Simulation summary

Task: estimate the r2SCAN result for the barium indium germanide BaIn3Ge2 [C2/m].
Answer: imaginary part of the interband dielectric function at 3 eV 19 and imaginary part of the interband dielectric function at 5 eV 4.6